Simulation summary

Compound; System; Functional; Remark; Result
amorphous phase of In-Ga-Zn-O with 4:2:3 cation stoichiometry; "Zn atom (bonded to 5 O; 2.38 Å from the defect) at interstitial H (charge +1; as a hydroxyl; nearest metals Zn at 2.4 Å, In at 2.5 Å, Zn at 2.5 Å, In at 2.6 Å and In at 2.6 Å)"; LAK on r²SCAN geometries; "such values missed their lab check; a learned potential made the glass"; ⁶⁷Zn C_Q -19.8 MHz
amorphous ternary oxide containing indium and zinc in a mole ratio of 1 to 3; "Zn atom (bonded to 4 O; to 5 O without the defect; 2.11 Å from the defect) at an O vacancy holding two H (charge +2; as one H on metal and a hydroxyl; the missing O was bonded to 2 In and 2 Zn; nearest metals Zn at 1.8 Å, Zn at 2.3 Å, In at 2.5 Å, In at 2.6 Å and Zn at 2.8 Å)"; DFT-r2SCAN; "such values missed their lab check; a learned potential made the glass"; "⁶⁷Zn C_Q 35.7 MHz; quadrupolar asymmetry parameter η_Q 0.60"
amorphous InGaZnO4; "Zn atom (bonded to 4 O; 3.98 Å from the defect) at interstitial H (charge +1; as a hydroxyl; nearest metals Zn at 2.3 Å, Zn at 2.6 Å, Zn at 2.6 Å, Zn at 2.7 Å and Ga at 2.8 Å)"; LAK on r²SCAN geometries; "such values missed their lab check; a learned potential made the glass"; ⁶⁷Zn C_Q 15.9 MHz
amorphous ternary oxide containing indium and zinc in a mole ratio of 1 to 5; Zn atom (bonded to 5 O at 1.98 to 2.21 Å), defect-free, melt-quenched sample 1; LAK on r²SCAN geometries; "such values missed their lab check; a learned potential made the glass; the sign means little, as η is near 1"; ⁶⁷Zn C_Q -20.9 MHz
amorphous In-Zn oxide (In:Zn = 1:1); Zn atom (bonded to 4 O at 1.95 to 2.04 Å), defect-free, quenched sample 4; DFT-r2SCAN; "such values missed their lab check; a learned potential made the glass"; "⁶⁷Zn C_Q 27.8 MHz; quadrupolar asymmetry parameter η_Q 0.48"
amorphous phase of In-Ga-Zn-O with 1:1:2 cation stoichiometry; "Zn atom (bonded to 4 O; 3.78 Å from the defect) at an O vacancy holding two H (charge +2; as one H on metal and a hydroxyl; the missing O was bonded to 1 In and 3 Zn; nearest metals Zn at 2.0 Å, Zn at 2.0 Å, In at 2.1 Å, Zn at 2.4 Å and Zn at 3.6 Å)"; LAK on r²SCAN geometries; "such values missed their lab check; a learned potential made the glass"; ⁶⁷Zn C_Q -12.6 MHz
amorphous phase of In-Ga-Zn-O with 1:3:6 cation stoichiometry; Zn atom (bonded to 4 O at 1.86 to 2.04 Å), defect-free, melt-quenched sample 3; LAK on r²SCAN geometries; "such values missed their lab check; a learned potential made the glass; the sign means little, as η is near 1"; ⁶⁷Zn C_Q 19.8 MHz
amorphous phase of In-Ga-Zn-O with 2:1:1 cation stoichiometry; Zn atom (bonded to 4 O at 1.95 to 2.26 Å), defect-free, melt-quenched sample 3; r²SCAN with semicore states; "such values missed their lab check; a learned potential made the glass"; ⁶⁷Zn C_Q 23.6 MHz
amorphous phase of In-Ga-Zn-O with 1:1:4 cation stoichiometry; "Zn atom (bonded to 4 O; 3.72 Å from the defect) at interstitial H (charge +1; as a hydroxyl; nearest metals Ga at 2.4 Å, Zn at 2.6 Å, In at 2.6 Å, Ga at 3.1 Å and Ga at 3.5 Å)"; HSE06 on r²SCAN geometries; "such values missed their lab check; a learned potential made the glass; the sign means little, as η is near 1"; ⁶⁷Zn C_Q -23.0 MHz
amorphous ternary oxide containing gallium and zinc in a mole ratio of 1 to 2; Zn atom (bonded to 4 O at 1.94 to 2.47 Å), defect-free, melt-quenched sample 2; LAK on r²SCAN geometries; "such values missed their lab check; a learned potential made the glass"; ⁶⁷Zn C_Q 39.8 MHz
amorphous Ga-Zn oxide (Ga:Zn = 2:1); "Zn atom (bonded to 4 O and 1 H; to 4 O without the defect; 1.88 Å from the defect) at an O vacancy holding one H (charge +1; as H on metal; the missing O was bonded to 2 Ga and 1 Zn; nearest metals Ga at 1.8 Å, Zn at 2.0 Å, Ga at 2.5 Å, Zn at 3.1 Å and Ga at 3.3 Å)"; HSE06 on r²SCAN geometries; "such values missed their lab check; a learned potential made the glass"; ⁶⁷Zn C_Q 16.7 MHz
amorphous In-Zn oxide (In:Zn = 1:2); "Zn atom (bonded to 4 O; 3.43 Å from the defect) at an O vacancy holding one H (charge +1; as H on metal; the missing O was bonded to 2 In and 2 Zn; nearest metals Zn at 2.0 Å, Zn at 2.1 Å, In at 2.1 Å, In at 2.4 Å and Zn at 3.4 Å)"; LAK on r²SCAN geometries; "such values missed their lab check; a learned potential made the glass; the sign means little, as η is near 1"; ⁶⁷Zn C_Q -16.6 MHz
amorphous phase of In-Ga-Zn-O with 5:1:6 cation stoichiometry; "Zn atom (bonded to 4 O; 2.89 Å from the defect) at an O vacancy (charge +2; the missing O was bonded to 1 In and 3 Zn; nearest metals Zn at 1.8 Å, Zn at 2.4 Å, Zn at 2.5 Å, Zn at 2.9 Å and In at 3.2 Å)"; HSE06 on r²SCAN geometries; "such values missed their lab check; a learned potential made the glass"; ⁶⁷Zn C_Q -8.9 MHz
amorphous phase of In-Ga-Zn-O with 2:2:1 cation stoichiometry; "Zn atom (bonded to 4 O; 2.75 Å from the defect) at interstitial H (charge -1; as a hydroxyl; nearest metals Zn at 2.5 Å, In at 2.7 Å, Zn at 2.7 Å, In at 3.0 Å and Ga at 3.1 Å)"; DFT-r2SCAN; "such values missed their lab check; a learned potential made the glass; metals trap two of the electrons, and in HSE06 such forms are almost never as stable as charge +1"; "⁶⁷Zn C_Q 13.4 MHz; quadrupolar asymmetry parameter η_Q 0.62"
amorphous phase of In-Ga-Zn-O with 5:1:3 cation stoichiometry; Zn atom (bonded to 4 O at 1.93 to 2.01 Å), defect-free, melt-quenched sample 4; HSE06 on r²SCAN geometries; "such values missed their lab check; a learned potential made the glass; the sign means little, as η is near 1"; ⁶⁷Zn C_Q -13.5 MHz
amorphous ternary oxide containing gallium and zinc in a mole ratio of 1 to 1; Zn atom (bonded to 5 O at 1.90 to 2.37 Å), defect-free, melt-quenched sample 1; DFT-r2SCAN; "such values missed their lab check; a learned potential made the glass"; "⁶⁷Zn C_Q -25.9 MHz; quadrupolar asymmetry parameter η_Q 0.50"